Q: What does PBEsol with Hubbard-I f levels give for PdSm2As2 [No. 194]?
A: The calculated band gap in the Hubbard-I approximation (zero or set by a 4f level) is 0.00 eV.

Task: estimate the PBEsol with Hubbard-I f levels result for terbium disulfide [No. 129].
Answer: calculated band gap in the Hubbard-I approximation (zero or set by a 4f level) 0.00 eV